First-principles data

ordered Mg0.5Hg0.5Se [Pna21]; hybrid DFT (HSE06); a-axis length: 7.442 angstrom; b: 8.555 angstrom; c lattice constant: 7.003 angstrom; theoretical density: 5.703 g cm⁻³; mean distance to the closest neighbouring atom: 2.601 angstrom; minimum nearest-neighbour distance: 2.576 angstrom
Fe13Ge3 [Pm-3m], Sb substituting for Ge, 1 in 6; DFT (r2SCAN); a-axis length: 5.803 angstrom; doped-site bond distance d_avg, averaged over the 8 nearest neighbours: 2.593 angstrom; relative change in volume per atom: 1.796 %
ZnTe, substitutional calcium on the zinc site, 1 out of 16; DFT (r2SCAN); a-axis length: 6.174 angstrom; doped-site bond distance d_avg, averaged over the 4 nearest neighbours: 2.977 angstrom; relative change in volume per atom: 2.961 %
NaCsPH [P3m1], substitutional germanium on the phosphorus site, 25% Ge doping; DFT (r2SCAN); a-axis length: 5.131 angstrom; c lattice constant: 5.000 angstrom; relative change in volume per atom: 4.214 %
Al12W [Im-3], substitutional beryllium on the aluminum site, 8.33% Be doping; DFT (r2SCAN); a-axis length: 7.484 angstrom; doped-site bond distance d_avg, averaged over the 11 nearest neighbours: 2.746 angstrom; relative change in volume per atom: -2.164 %
Mn4ZnN3 [P63/mmc]; DFT-PBEsol; a-axis length: 2.815 angstrom; c lattice constant: 21.89 angstrom
GaCo5 [C2/m]; DFT (r2SCAN); a-axis length: 7.991 angstrom; b: 3.549 angstrom; c lattice constant: 5.051 angstrom; theoretical density: 8.922 g cm⁻³; mean distance to the closest neighbouring atom: 2.477 angstrom; cell angle beta (conventional cell): 108.8 deg
Cu3PS4 [Pmn21], substitutional palladium on the copper site (site 1 of 2), 1 out of 12; DFT (r2SCAN); a-axis length: 7.321 angstrom; b: 6.237 angstrom; c lattice constant: 6.068 angstrom; doped-site bond distance d_avg, averaged over the 4 nearest neighbours: 2.402 angstrom; relative change in volume per atom: 1.029 %